When NbSnSSe₃ (Cm) is calculated with rev-vdW-DF2, the cell volume per atom is 24.2 Å^3/atom.
When calcium germanide (Ca₂Ge) (Fm3̄m) is calculated with HSE06@PBE, the calculated minimum direct band gap is 1.174 eV.
We ran vdW-DF-cx on NaCa2Ga4 (Immm) and found that its DOS near EF (about ±0.2 eV) is 0.434 states/eV per atom.
We ran LDA (VWN) on vanadium nickel germanide (VNi₂Ge) (I4/mmm) and found that its DOS near EF (about ±0.2 eV) is 1.186 states/eV per atom, its mean carrier speed at the Fermi energy is 1.707 10⁵ m/s, its spin polarisation near the Fermi level is 24.77 % and its highest spin magnetic moment among all atomic sites is 0.390 μ_B.
When Sc2TaNbN4O2 (Pm) is calculated with GGA-PBEsol (remark: doubtful), the electron effective mass m* is 1.35 m_e.
When ScTiMn4 (P4/mmm) is calculated with PET-OMat-S (machine-learned potential), the cell volume per atom is 13.3 Å^3/atom.
We ran PET-OMat-S (machine-learned potential) on yttrium titanium cobalt silicide (Y₂TiCoSi₂) (P4̄m2) and found that its single-crystal elastic constant C44 is 43.10 GPa, its Poisson's ratio νH in the Hill approximation is 0.307, its longitudinal wave velocity of the polycrystalline aggregate is 5.583 km/s, its isotropic aggregate VS is 2.944 km/s and its elastic Debye temperature θD is 368.0 K.
When Ni5In2 (Cccm) (+1.5% biaxial strain in the (001) plane) is calculated with HSE, the DOS near EF (about ±0.4 eV) is 0.469 states/eV per atom, the strain energy per atom is 4.672 meV atom⁻¹ and the average in-plane stress (σxx + σyy)/2 (tensile > 0) is 3.643 GPa.
We ran MEAM (force field) on the Pd-Co compound Pd₃Co (P6₃/mmc) ((0001) in-plane biaxial strain of -0.75%) and found that its cell volume per atom is 13.5 Å^3/atom.
When tin lead silicide (Sn₃Pb₆Si₅) (R3m) is calculated with GGA-PBEsol, the cell volume per atom is 31.3 Å^3/atom.
When the Ti-Co-Pt compound Ti₅Co₄Pt (P4/mmm) is calculated with PBEsol+DMFT, the maximum PM-phase persistent d-shell moment is 0.360 μ_B, the maximum instantaneous local moment of a d shell is 1.634 μ_B and the quasiparticle mass enhancement is 1.460.
We ran r²SCAN on potassium aluminum fluoride (K₂AlF₆) (P3̄m1) (under 5 GPa pressure) and found that its DOS near EF (about ±0.2 eV) is 1.362 states/eV per atom.
When lead zinc sulfide (Pb₂ZnS₃) (Amm2) is calculated with SevenNet-0 (machine-learned potential), the ΔHf is -0.44 eV per atom.
When palladium gold telluride (Pd₂AuTe₆) (P3̄1m) ((0001) in-plane biaxial strain of -1.2%) is calculated with r²SCAN, the strain energy per atom is 2.813 meV atom⁻¹ and the average in-plane stress (σxx + σyy)/2 (tensile > 0) is -1.466 GPa.
We ran GGA-PBEsol on Mg5Mn2Se3Te4 (R3m) and found that its ΔHf is -0.70 eV per atom.
We ran HSE on La₄PtSeS₂ (P2/m) and found that its DOS near EF (about ±0.4 eV) is 0.514 states/eV per atom.
When Ni4In3 (I4/mmm) is calculated with PBEsol+DMFT, the maximum PM-phase persistent d-shell moment is 0.125 μ_B, the maximum instantaneous local moment of a d shell is 0.972 μ_B and the quasiparticle mass enhancement is 1.523.
When NaPdAu₃C₆N₆ (P312) is calculated with DFT-LDA (remark: doubtful: the average over energy may be far from the value at the Fermi level itself, and can even change the other way), the DOS near EF (about ±0.4 eV) is 0.332 states/eV per atom.
When Si2Ge3C (Cm) is calculated with SevenNet-0 (machine-learned potential) (remark: doubtful: it relaxed to a cell whose proportions differ from the given one's by over 8%), the polycrystalline shear modulus in the Voigt-Reuss-Hill approximation is 30.22 GPa, the isotropic Young's modulus in the Voigt–Reuss–Hill (VRH) scheme is 81.35 GPa, the Poisson's ratio νH in the Hill approximation is 0.346, the hardness (Vickers, empirical estimate) is 4.563 GPa, the longitudinal wave velocity of the polycrystalline aggregate is 5.281 km/s and the isotropic aggregate VS is 2.561 km/s.
When Ti2NbMn3 (P4/mmm) (-1.5% uniaxial strain along [001]) is calculated with r²SCAN, the a is 3.009 Å, the lattice constant c is 8.828 Å, the theoretical density is 7.342 g/cc, the average distance from each atom to its closest neighbor is 2.582 Å, the shortest bond length from Nb to its first coordination sphere is 2.595 Å and the maximum first-shell Nb–neighbour separation r_max is 2.595 Å.
We ran HSE on rubidium chromium iodide (RbCrI₃) (C2/m) and found that its highest spin magnetic moment among all atomic sites is 3.774 μ_B.
When the Nb-W compound Nb₂W₅ (R3̄m) is calculated with MACE-MPA-0 (machine-learned potential), the lowest Γ-point phonon frequency excluding acoustic modes (imaginary reported as negative) is 134.9 cm⁻¹.
When Mn₄BC (P4/mbm) is calculated with HSE12s, the calculated electronic band gap is 0.00 eV.
When indium manganese hafnium sulfide (In₂MnHf₂S₆) (C2/m) is calculated with MACE-MPA-0 (machine-learned potential), the bulk modulus B0 is 30 GPa.